First-principles data

## Al [Fm$\bar{3}$m, no. 225], randomly distributed Re_Al substitutional defects, 2.9 defects per 100 lattice sites
PBEsol results
shortest distance from Re to the nearest Re: 3.11 Å
shortest distance from Re to the nearest Al: 2.62 Å
shortest distance from Al to the nearest Al: 2.63 Å